We ran r2SCAN+rVV10 on the reaction SiH2(NEt2)2 → SiH(NEt2)2* + H* (SiH2(NEt2)2 = bis(diethylamino)silane) at a full inhibitor layer of aniline (bound by aniline → C6H6N* + ½ H2; 2.6 per nm²), less one molecule per cell, on clean (110) surface of molybdenum (1.54 nm² cell) and found that its QTAIM charge of the reacting Mo atom at the transition state is 0.06 e, its QTAIM charge of the reacting Si atom at the transition state is 1.81 e and its QTAIM charge of the reacting H atom at the transition state is -0.38 e.